Task: estimate the r2SCAN meta-GGA result for WNiIr (P21/m).
Answer: average volume per atom 13.5 Å^3/atom

Task: estimate the r2SCAN meta-GGA result for orthorhombic Cs2Mn4SnTe3 (No. 38).
Answer: ΔEf -0.65 eV/atom

Task: estimate the r2SCAN meta-GGA result for Sr3FeRu2O9 (P4/mmm).
Answer: average volume per atom 12.1 Å^3/atom

Task: estimate the r2SCAN meta-GGA result for monoclinic Cd2Ni6Y11 (No. 8).
Answer: theoretical density 5.77 g/cm³, energy above the convex hull of competing phases 60 meV/atom, cohesive energy 4.24 eV/atom and N(EF) 0.92 per eV per atom

Q: What does DFT-LDA give for hexagonal Al3NiZr2 (No. 194) (compare: mixture)?
A: The V_LDA is 15.75 Å^3/atom, the LDA formation energy is -0.600 eV/atom and the maximum atomic moment m_max within the LDA is 0.00 Bohr magnetons.

In the lab, MnO3Sc (hexagonal YMnO3 type, P63cm) shows an ordered moment of 4 μB (for Mn, approximate, neutron diffraction).
Task: estimate the r2SCAN meta-GGA result for monoclinic MnO3Sc (No. 9) (remark: the magnetic order is undecided).
Answer: largest local moment 3.29 Bohr magnetons, μ_0M_s 0.86 T and min(E_non-FM) − EFM 4.7 meV per magnetic atom

Q: What does r2SCAN+U+rVV10 give for tetragonal Cl6CrCs2Pb (No. 139) (remark: the magnetic order is undecided)?
A: The total magnetic moment per atom is 0.00 μB per atom.

Q: What does r2SCAN+U give for orthorhombic BFeMnO4 (No. 62)?
A: The modulus of elasticity in shear is 59 GPa and the Young modulus is 156 GPa.

Q: What does r2SCAN+rVV10 give for KMn4AsTe3 (I4mm)?
A: The total magnetic moment per atom is 0.00 μB per atom.

Task: estimate the r2SCAN meta-GGA result for tetragonal AlCo4Mn2Si (No. 123).
Answer: ΔEf -0.44 eV/atom

Q: What does r2SCAN meta-GGA give for triclinic B2O5Zn2 (No. 2) (no spin)?
A: The theoretical density is 4.45 g/cm³ and the cohesive energy is 5.44 eV/atom.

Q: What does r2SCAN+rVV10 give for orthorhombic Br4Cl2Mg3 (No. 74)?
A: The theoretical density is 3.42 g/cm³, the energy above the convex hull of competing phases is 7 meV/atom and the cohesive energy is 3.42 eV/atom.